First-principles data

Q: What does GGA-PBEsol give for wurtzite Al<sub>0.67</sub>Sc<sub>0.33</sub>N doped with 8.33% B on the cation sites ((0001) film, -3% biaxial strain, one Al<sub>28</sub>Sc<sub>16</sub>B<sub>4</sub>N<sub>48</sub> SQS) (remark: not checked against measurements)?
A: The c-axis longitudinal acoustic velocity with piezoelectric stiffening is 8.44 km/s.

Task: estimate the DFT-LDA result for wurtzite GaN doped with 33.3% Yb on the cation sites (relaxed lattice parameters and positions (zero stress), one Ga<sub>32</sub>Yb<sub>16</sub>N<sub>48</sub> SQS, no configurational averaging) (remark: not checked against measurements).
Answer: c-axis longitudinal acoustic velocity with piezoelectric stiffening 5.66 km/s